Simulation summary

Crystal, Symmetry, Functional, Remark, Highest optical phonon frequency at Γ [1/cm]
monoclinic Bi4V2O11, #8, r²SCAN, without LO-TO splitting, 957
Ti3P2S8, P-3m1, r2SCAN+rVV10, has imaginary modes; without LO-TO splitting, 458
rhombohedral SrCr2SnO6, #146, r2SCAN+U, without LO-TO splitting, 700
orthorhombic C4H14F5InN2, #72, r2SCAN+rVV10, without LO-TO splitting, 3490